Computed values

| compound | space group | functional | result |
|---|---|---|---|
| Sr3Mn2O6 | I4/mmm | r2SCAN+U | u_rms of Sr along c at 298 K 0.071 Å; u_rms,⊥c(Sr, 298 K) 0.075 Å; u_rms of Mn along c at 298 K 0.066 Å; u_rms,⊥c(Mn, 298 K) 0.054 Å; u_rms of O along c at 298 K 0.091 Å; u_rms,⊥c(O, 298 K) 0.080 Å |
| Ca2AlGeP | P21/m | r2SCAN | RMS atomic displacement (Ge, a axis, 298 K) 0.102 Å; root mean square displacement (RMSD) of Ge along the crystallographic b axis at 298 K 0.097 Å; u_rms of Ge along c at 298 K 0.100 Å; RMS atomic displacement (P, a axis, 298 K) 0.140 Å; root mean square displacement (RMSD) of P along the crystallographic b axis at 298 K 0.095 Å; u_rms of P along c at 298 K 0.092 Å |
| CuInSe2 | I-42m | r2SCAN+rVV10 | u_rms of Cu along c at 298 K 0.176 Å; u_rms,⊥c(Cu, 298 K) 0.169 Å; u_rms of In along c at 298 K 0.160 Å; u_rms,⊥c(In, 298 K) 0.130 Å; u_rms of Se along c at 298 K 0.145 Å; u_rms,⊥c(Se, 298 K) 0.137 Å |
| β-GeSe2 | P21/c | r2SCAN+rVV10 | RMS atomic displacement (Ge, a axis, 298 K) 0.133 Å; root mean square displacement (RMSD) of Ge along the crystallographic b axis at 298 K 0.120 Å; u_rms of Ge along c at 298 K 0.169 Å; RMS atomic displacement (Se, a axis, 298 K) 0.167 Å; root mean square displacement (RMSD) of Se along the crystallographic b axis at 298 K 0.152 Å; u_rms of Se along c at 298 K 0.182 Å |
| epsilon-Bi2O3 | - | r2SCAN | RMS atomic displacement (Bi, a axis, 298 K) 0.115 Å; root mean square displacement (RMSD) of Bi along the crystallographic b axis at 298 K 0.101 Å; u_rms of Bi along c at 298 K 0.097 Å; RMS atomic displacement (O, a axis, 298 K) 0.152 Å; root mean square displacement (RMSD) of O along the crystallographic b axis at 298 K 0.102 Å; u_rms of O along c at 298 K 0.103 Å |
| monoclinic InPO4·2H2O | - | r2SCAN | RMS atomic displacement (P, a axis, 298 K) 0.079 Å; root mean square displacement (RMSD) of P along the crystallographic b axis at 298 K 0.077 Å; u_rms of P along c at 298 K 0.083 Å; RMS atomic displacement (O, a axis, 298 K) 0.109 Å; root mean square displacement (RMSD) of O along the crystallographic b axis at 298 K 0.109 Å; u_rms of O along c at 298 K 0.124 Å |
| Ca3BiP | Pnma | r2SCAN+rVV10 | RMS atomic displacement (Ca, a axis, 298 K) 0.128 Å; root mean square displacement (RMSD) of Ca along the crystallographic b axis at 298 K 0.133 Å; u_rms of Ca along c at 298 K 0.135 Å; RMS atomic displacement (Bi, a axis, 298 K) 0.121 Å; root mean square displacement (RMSD) of Bi along the crystallographic b axis at 298 K 0.128 Å; u_rms of Bi along c at 298 K 0.131 Å |
| KBiTe2 | R-3m | r2SCAN+rVV10 | u_rms of K along c at 298 K 0.142 Å; u_rms,⊥c(K, 298 K) 0.153 Å; u_rms of Bi along c at 298 K 0.134 Å; u_rms,⊥c(Bi, 298 K) 0.119 Å; u_rms of Te along c at 298 K 0.118 Å; u_rms,⊥c(Te, 298 K) 0.119 Å |